{"formula": "Tb4FeGa12", "sg": "Im-3m", "xc": "DFT-r2SCAN", "plasma frequency [eV]": 4.03, "rms Fermi velocity [×10⁵ m/s]": 6.46, "resistivity times mean free path [×10⁻¹⁶ Ω m²]": 21.0, "spin polarisation of current [%]": -24}
{"formula": "orthorhombic Bi3Hf4S", "sg": "Pmmn, orthorhombic", "xc": "r2SCAN+rVV10", "plasma frequency [eV]": 3.00, "rms Fermi velocity [×10⁵ m/s]": 4.72, "resistivity times mean free path [×10⁻¹⁶ Ω m²]": 27.0, "lowest plasma frequency [eV]": 2.06, "highest plasma frequency [eV]": 3.46, "resistivity times mean free path along best axis [×10⁻¹⁶ Ω m²]": 20.9}
{"formula": "orthorhombic Zn2AuCa", "sg": "Cmcm, orthorhombic", "xc": "DFT-r2SCAN", "plasma frequency [eV]": 4.33, "rms Fermi velocity [×10⁵ m/s]": 5.52, "resistivity times mean free path [×10⁻¹⁶ Ω m²]": 15.8, "lowest plasma frequency [eV]": 2.97, "highest plasma frequency [eV]": 5.15, "resistivity times mean free path along best axis [×10⁻¹⁶ Ω m²]": 11.2}
{"formula": "Sr2Ir4Ge3Sb", "sg": "P-4m2", "xc": "DFT-r2SCAN", "plasma frequency [eV]": 3.54, "rms Fermi velocity [×10⁵ m/s]": 4.59, "resistivity times mean free path [×10⁻¹⁶ Ω m²]": 19.3, "lowest plasma frequency [eV]": 1.98, "highest plasma frequency [eV]": 4.10, "resistivity times mean free path along best axis [×10⁻¹⁶ Ω m²]": 14.6}
{"formula": "Mo2TeSeS2", "sg": "P3m1", "xc": "r2SCAN+rVV10", "plasma frequency [eV]": 0.54, "rms Fermi velocity [×10⁵ m/s]": 1.79, "resistivity times mean free path [×10⁻¹⁶ Ω m²]": 333, "lowest plasma frequency [eV]": 0.00, "highest plasma frequency [eV]": 0.66, "resistivity times mean free path along best axis [×10⁻¹⁶ Ω m²]": 222}
{"formula": "orthorhombic NiSc4C2", "sg": "Cmcm, orthorhombic", "xc": "DFT-r2SCAN", "plasma frequency [eV]": 2.40, "rms Fermi velocity [×10⁵ m/s]": 2.42, "resistivity times mean free path [×10⁻¹⁶ Ω m²]": 25.2, "lowest plasma frequency [eV]": 1.55, "highest plasma frequency [eV]": 3.41, "resistivity times mean free path along best axis [×10⁻¹⁶ Ω m²]": 16.6}
{"formula": "tetragonal NiCo", "sg": "P4/nmm, tetragonal", "xc": "DFT-r2SCAN", "plasma frequency [eV]": 7.20, "rms Fermi velocity [×10⁵ m/s]": 5.05, "resistivity times mean free path [×10⁻¹⁶ Ω m²]": 6.19, "lowest plasma frequency [eV]": 6.94, "highest plasma frequency [eV]": 7.33, "resistivity times mean free path along best axis [×10⁻¹⁶ Ω m²]": 5.74}
{"formula": "SrMgGa3", "sg": "Cmcm", "xc": "DFT-r2SCAN", "plasma frequency [eV]": 4.13, "rms Fermi velocity [×10⁵ m/s]": 6.76, "resistivity times mean free path [×10⁻¹⁶ Ω m²]": 20.3, "lowest plasma frequency [eV]": 2.97, "highest plasma frequency [eV]": 5.01, "resistivity times mean free path along best axis [×10⁻¹⁶ Ω m²]": 13.8}
{"formula": "SnSb", "sg": "I4mm", "xc": "r2SCAN+rVV10", "plasma frequency [eV]": 7.07, "rms Fermi velocity [×10⁵ m/s]": 13.6, "resistivity times mean free path [×10⁻¹⁶ Ω m²]": 14.2, "lowest plasma frequency [eV]": 2.80, "highest plasma frequency [eV]": 8.43, "resistivity times mean free path along best axis [×10⁻¹⁶ Ω m²]": 10.2}
{"formula": "orthorhombic AlZn2Mg", "sg": "Cmcm, orthorhombic", "xc": "DFT-r2SCAN", "plasma frequency [eV]": 5.89, "rms Fermi velocity [×10⁵ m/s]": 11.0, "resistivity times mean free path [×10⁻¹⁶ Ω m²]": 16.6, "lowest plasma frequency [eV]": 4.74, "highest plasma frequency [eV]": 7.16, "resistivity times mean free path along best axis [×10⁻¹⁶ Ω m²]": 11.5}
{"formula": "monoclinic Ag2Pd4La3", "sg": "C2/m, monoclinic", "xc": "DFT-r2SCAN", "plasma frequency [eV]": 2.99, "rms Fermi velocity [×10⁵ m/s]": 4.27, "resistivity times mean free path [×10⁻¹⁶ Ω m²]": 25.4, "lowest plasma frequency [eV]": 2.58, "highest plasma frequency [eV]": 3.30, "resistivity times mean free path along best axis [×10⁻¹⁶ Ω m²]": 20.7}
{"formula": "monoclinic Ga3InMg6", "sg": "P21/m, monoclinic", "xc": "DFT-r2SCAN", "plasma frequency [eV]": 5.92, "rms Fermi velocity [×10⁵ m/s]": 8.72, "resistivity times mean free path [×10⁻¹⁶ Ω m²]": 13.0, "lowest plasma frequency [eV]": 5.42, "highest plasma frequency [eV]": 6.31, "resistivity times mean free path along best axis [×10⁻¹⁶ Ω m²]": 11.8}
{"formula": "tetragonal Ga2Cd2Sr", "sg": "I4/mmm, tetragonal", "xc": "DFT-r2SCAN", "plasma frequency [eV]": 5.64, "rms Fermi velocity [×10⁵ m/s]": 9.48, "resistivity times mean free path [×10⁻¹⁶ Ω m²]": 14.9, "lowest plasma frequency [eV]": 5.12, "highest plasma frequency [eV]": 6.57, "resistivity times mean free path along best axis [×10⁻¹⁶ Ω m²]": 11.6}
{"formula": "hexagonal Sn3Rh6SrSi", "sg": "P-6m2, hexagonal", "xc": "DFT-r2SCAN", "plasma frequency [eV]": 3.00, "rms Fermi velocity [×10⁵ m/s]": 3.13, "resistivity times mean free path [×10⁻¹⁶ Ω m²]": 20.6, "lowest plasma frequency [eV]": 2.92, "highest plasma frequency [eV]": 3.04, "resistivity times mean free path along best axis [×10⁻¹⁶ Ω m²]": 18.9}
{"formula": "β-SnLi", "sg": "I41/amd, tetragonal", "xc": "DFT-r2SCAN", "plasma frequency [eV]": 4.81, "rms Fermi velocity [×10⁵ m/s]": 9.03, "resistivity times mean free path [×10⁻¹⁶ Ω m²]": 20.1, "lowest plasma frequency [eV]": 4.78, "highest plasma frequency [eV]": 4.83, "resistivity times mean free path along best axis [×10⁻¹⁶ Ω m²]": 19.9}
{"formula": "orthorhombic AlZn2BaSi", "sg": "Imm2, orthorhombic", "xc": "DFT-r2SCAN", "plasma frequency [eV]": 3.91, "rms Fermi velocity [×10⁵ m/s]": 6.73, "resistivity times mean free path [×10⁻¹⁶ Ω m²]": 23.8, "lowest plasma frequency [eV]": 2.08, "highest plasma frequency [eV]": 4.68, "resistivity times mean free path along best axis [×10⁻¹⁶ Ω m²]": 16.6}
{"formula": "VW3Cr4", "sg": "P4/mmm", "xc": "DFT-r2SCAN", "plasma frequency [eV]": 5.04, "rms Fermi velocity [×10⁵ m/s]": 6.26, "resistivity times mean free path [×10⁻¹⁶ Ω m²]": 13.4, "lowest plasma frequency [eV]": 4.69, "highest plasma frequency [eV]": 5.20, "resistivity times mean free path along best axis [×10⁻¹⁶ Ω m²]": 12.4}
{"formula": "orthorhombic RuMo2Si", "sg": "Immm, orthorhombic", "xc": "DFT-r2SCAN", "plasma frequency [eV]": 5.74, "rms Fermi velocity [×10⁵ m/s]": 5.86, "resistivity times mean free path [×10⁻¹⁶ Ω m²]": 9.47, "lowest plasma frequency [eV]": 3.83, "highest plasma frequency [eV]": 6.50, "resistivity times mean free path along best axis [×10⁻¹⁶ Ω m²]": 7.21}
{"formula": "orthorhombic Ni8Ge2P", "sg": "Immm, orthorhombic", "xc": "DFT-r2SCAN", "plasma frequency [eV]": 3.84, "rms Fermi velocity [×10⁵ m/s]": 3.44, "resistivity times mean free path [×10⁻¹⁶ Ω m²]": 12.4, "lowest plasma frequency [eV]": 3.24, "highest plasma frequency [eV]": 4.80, "resistivity times mean free path along best axis [×10⁻¹⁶ Ω m²]": 7.77}
{"formula": "rhombohedral Ga2Zn7Sc3", "sg": "R-3m, rhombohedral", "xc": "DFT-r2SCAN", "plasma frequency [eV]": 3.33, "rms Fermi velocity [×10⁵ m/s]": 3.36, "resistivity times mean free path [×10⁻¹⁶ Ω m²]": 16.2, "lowest plasma frequency [eV]": 3.31, "highest plasma frequency [eV]": 3.35, "resistivity times mean free path along best axis [×10⁻¹⁶ Ω m²]": 16.1}
{"formula": "BaSrZn2In2", "sg": "P-3m1", "xc": "DFT-r2SCAN", "plasma frequency [eV]": 3.22, "rms Fermi velocity [×10⁵ m/s]": 5.70, "resistivity times mean free path [×10⁻¹⁶ Ω m²]": 29.1, "lowest plasma frequency [eV]": 3.12, "highest plasma frequency [eV]": 3.26, "resistivity times mean free path along best axis [×10⁻¹⁶ Ω m²]": 28.8}
{"formula": "Sc2SbTe", "sg": "R-3m", "xc": "r2SCAN+rVV10", "plasma frequency [eV]": 4.09, "rms Fermi velocity [×10⁵ m/s]": 5.60, "resistivity times mean free path [×10⁻¹⁶ Ω m²]": 17.2, "lowest plasma frequency [eV]": 3.88, "highest plasma frequency [eV]": 4.19, "resistivity times mean free path along best axis [×10⁻¹⁶ Ω m²]": 16.6}
{"formula": "tetragonal NiCaGe", "sg": "I41md, tetragonal", "xc": "DFT-r2SCAN", "plasma frequency [eV]": 3.05, "rms Fermi velocity [×10⁵ m/s]": 3.64, "resistivity times mean free path [×10⁻¹⁶ Ω m²]": 23.0, "lowest plasma frequency [eV]": 2.90, "highest plasma frequency [eV]": 3.34, "resistivity times mean free path along best axis [×10⁻¹⁶ Ω m²]": 21.7}
{"formula": "hexagonal RuVP", "sg": "P-62m, hexagonal", "xc": "DFT-r2SCAN", "plasma frequency [eV]": 2.13, "rms Fermi velocity [×10⁵ m/s]": 1.91, "resistivity times mean free path [×10⁻¹⁶ Ω m²]": 24.8, "lowest plasma frequency [eV]": 1.56, "highest plasma frequency [eV]": 2.95, "resistivity times mean free path along best axis [×10⁻¹⁶ Ω m²]": 16.0}